crystal, space group, functional, result
KNd₂CuS₄, No. 63, r²SCAN, K phonon band center 107 cm-1; Nd phonon band center 112 cm-1; Cu phonon band center 109 cm-1; S phonon band center 223 cm-1
LaRh₂O₆, No. 162, r²SCAN, La phonon band center 99 cm-1; Rh phonon band center 253 cm-1; O phonon band center 415 cm-1
Zr₂Sb, No. 139, r²SCAN, Zr phonon band center 152 cm-1; Sb phonon band center 143 cm-1
FeB₂ (iron diboride), No. 62, r²SCAN, Fe phonon band center 345 cm-1; B phonon band center 581 cm-1
stannite-type CZTS, -, r²SCAN, Cu phonon band center 114 cm-1; Zn phonon band center 143 cm-1; Sn phonon band center 141 cm-1; S phonon band center 267 cm-1
MgCrVS₄, No. 74, r²SCAN, centroid of the phonon DOS 244 cm-1; first-moment Debye temperature 468 K; largest frequency gap in the phonon band structure 17 cm-1; zero-point energy (ZPE) 45.4 meV/atom; c_V(298 K) 0.602 J/(g K)
NiGa₂S₄ (nickel gallium sulfide), No. 164, r2SCAN+rVV10, Ni phonon band center 171 cm-1; Ga phonon band center 184 cm-1; S phonon band center 272 cm-1
LiHoS2, R-3m, r²SCAN, Li phonon band center 194 cm-1; Ho phonon band center 109 cm-1; S phonon band center 231 cm-1
NaAuO2, Cmcm, r²SCAN, Na phonon band center 173 cm-1; Au phonon band center 148 cm-1; O phonon band center 435 cm-1
GeSb₂Se₄, No. 160, r2SCAN+rVV10, Ge phonon band center 122 cm-1; Sb phonon band center 94 cm-1; Se phonon band center 116 cm-1
Ba₂Mn₂O₅, No. 74, r2SCAN+U, centroid of the phonon DOS 253 cm-1; first-moment Debye temperature 485 K; largest frequency gap in the phonon band structure 34 cm-1; zero-point energy (ZPE) 47.0 meV/atom; c_V(298 K) 0.418 J/(g K)
ordered GeSe₀.₂₅S₀.₇₅, No. 2, r2SCAN+rVV10, Ge phonon band center 134 cm-1; Se phonon band center 140 cm-1; S phonon band center 227 cm-1
Ca5Al2Sb6, Pbam, r2SCAN+rVV10, Ca phonon band center 157 cm-1; Al phonon band center 248 cm-1; Sb phonon band center 105 cm-1
BaSiP₂, No. 15, r2SCAN+rVV10, Ba phonon band center 79 cm-1; Si phonon band center 344 cm-1; P phonon band center 263 cm-1
orthorhombic Ni₄Nb₂O₉, No. 60, r2SCAN+U, Ni phonon band center 222 cm-1; Nb phonon band center 255 cm-1; O phonon band center 445 cm-1
TiGeSi, Cmcm, r²SCAN, Ti phonon band center 252 cm-1; Ge phonon band center 178 cm-1; Si phonon band center 286 cm-1
CoSnO₃ (cobalt metastannate), No. 148, r2SCAN+U, Co phonon band center 199 cm-1; Sn phonon band center 211 cm-1; O phonon band center 448 cm-1
Ca₃MoN₃, No. 63, r²SCAN, Ca phonon band center 207 cm-1; Mo phonon band center 216 cm-1; N phonon band center 413 cm-1
double perovskite strontium nickel molybdate, No. 87, r2SCAN+U, Sr phonon band center 125 cm-1; Ni phonon band center 228 cm-1; Mo phonon band center 276 cm-1; O phonon band center 411 cm-1
LaAlTe₃, No. 12, r2SCAN+rVV10, La phonon band center 95 cm-1; Al phonon band center 270 cm-1; Te phonon band center 98 cm-1
RhAsTe, No. 198, r²SCAN, Rh phonon band center 186 cm-1; As phonon band center 195 cm-1; Te phonon band center 155 cm-1
Zr2MoO6, P-1, r2SCAN+U, Zr phonon band center 228 cm-1; Mo phonon band center 235 cm-1; O phonon band center 451 cm-1
CdSnSbAs, Cc, r2SCAN+rVV10, Cd phonon band center 97 cm-1; Sn phonon band center 128 cm-1; Sb phonon band center 120 cm-1; As phonon band center 165 cm-1
WCoP₂, No. 194, r²SCAN, W phonon band center 157 cm-1; Co phonon band center 207 cm-1; P phonon band center 346 cm-1